First-principles data

Formula	Space group	Case	Theory	Result
TaNb3Mo4	Pmmm, no. 47	-	DFT-HSE06	volume 16.5 Å³ per atom
InAl3P4	Pm, no. 6	-	DFT (LDA)	hole mass (harmonic mean over directions) 0.371 m_e
BaPt4Cd	F-43m, no. 216	+2% biaxial strain in the (001) plane	PET-MAD-S 1.6 (machine-learned potential)	energy relative to the unstrained cell 7.203 meV/atom; mean in-plane stress, positive in tension 2.719 GPa
TiAg2In	F-43m	-	PET-OMAD-S (machine-learned potential)	volume 17.5 Å³ per atom